DFT results

With r2SCAN, we obtain for Ga5CoSm (P4/mmm) a field gradient Vzz (Co) of -0.88 ×10²¹ V/m², a field gradient's asymmetry (Co) of 0.00, a quadrupole coupling size (Co) of 8.97 MHz and a highest NQR line (Co) of 1.92 MHz. With r2SCAN, we obtain for Sb5O10P (P212121) an electron density of states mass of 5.9 m_e, an effective density of conduction states at 300 K of 3.6e+20 per cm³, a distance to the next conduction band of 0.00 eV, a hole mass of 12 m_e, a hole density of states mass of 14 m_e and an effective density of valence states at 300 K of 1.3e+21 per cm³. Calculations on PdNi2F6 (P42/mnm) with r2SCAN+U yield a Neel temperature of 85 K, a mean field temperature of 119 K, a Curie Weiss temperature of -147 K, a magnon bandwidth of 36 meV, a fastest magnon speed of 11 km/s and a slowest magnon speed of 6.3 km/s. Calculations on C5HF4N (Pnma) with r2SCAN+rVV10 yield a quadrupole coupling size (N) of 4.07 MHz and a highest NQR line (N) of 3.11 MHz. Calculations on CaMg2SnCl8 (P2/m) with r2SCAN+rVV10 yield a mean Bader basin volume (Ca) of 13.0 Å³, a mean Bader basin volume (Mg) of 5.7 Å³, a mean Bader basin volume (Sn) of 21.5 Å³ and a mean Bader basin volume (Cl) of 31.5 Å³. With r2SCAN, we obtain for ZnPdNiHf (F-43m) a mean Bader basin volume (Hf) of 12.8 Å³, a mean Bader basin volume (Ni) of 15.0 Å³, a mean Bader basin volume (Pd) of 18.8 Å³ and a mean Bader basin volume (Zn) of 13.0 Å³. With r2SCAN, we obtain for V3Ca5O13 (P63/m) an electron density of states mass of 9.4 m_e, an effective density of conduction states at 300 K of 7.2e+20 per cm³, a distance to the next conduction band of its spin of 2.29 eV, a hole mass of 10 m_e, a hole density of states mass of 13 m_e and an effective density of valence states at 300 K of 1.2e+21 per cm³. Calculations on Ni3RhSe6 (R3) with r2SCAN yield a largest spin moment within a sphere of 0.77 μB. With r2SCAN, we obtain for LaScS3 (Pnma) a mean Bader basin volume (La) of 20.9 Å³, a mean Bader basin volume (Sc) of 9.9 Å³ and a mean Bader basin volume (S) of 27.9 Å³. With r2SCAN, we obtain for TiRh6Al (P4/mmm) a quadrupole coupling size (Al) of 0.587 MHz and a highest NQR line (Al) of 0.176 MHz. With r2SCAN+U, we obtain for NiK4F6 (R-3c) a volume of 16.3 Å³ per atom. With r2SCAN+rVV10, we obtain for CuSrBaGe (R3m) a permittivity at 633 nm (ε1) of 0.39 and a permittivity at 633 nm (ε2) of 8.7. Calculations on RuCoMgO6 (P-31c) with r2SCAN+U yield a resistivity times mean free path along worst axis of 138 ×10⁻¹⁶ Ω m² and a spin polarisation of current of 100 %. With r2SCAN+rVV10, we obtain for ordered Rb0.5K0.5Hg0.5Zn0.5As (P3m1) a plasma frequency of 0.54 eV, a rms Fermi velocity of 3.66 ×10⁵ m/s, a resistivity times mean free path of 752 ×10⁻¹⁶ Ω m², a lowest plasma frequency of 0.07 eV, a highest plasma frequency of 0.67 eV and a resistivity times mean free path along best axis of 506 ×10⁻¹⁶ Ω m². Calculations on CaPd4Ge2 (P42/mnm) with r2SCAN yield a colour CIELAB (L*) of 82, a colour CIELAB (a*) of 1, a colour CIELAB (b*) of 5 and a colour CIELAB (C*) of 6. Calculations on AlFe3Sc2 (P63/mmc) with r2SCAN yield a plasma frequency of 1.91 eV, a rms Fermi velocity of 1.76 ×10⁵ m/s, a resistivity times mean free path of 26.8 ×10⁻¹⁶ Ω m², a lowest plasma frequency of 1.32 eV, a highest plasma frequency of 2.14 eV and a resistivity times mean free path along best axis of 23.2 ×10⁻¹⁶ Ω m².